Simulation summary

## otherwise H-passivated Si(110) surface, reaction GeH3SiH3(g) → GeH3* + SiH3* (dissociative adsorption) at two bonded surface atoms (bare Si and bare Si), lateral cell size 1.25 nm²
r²SCAN+rVV10 results
new Ge-Si bond length in the product: 2.40 angstrom
length of the new Si-Si bond in the product: 2.36 Å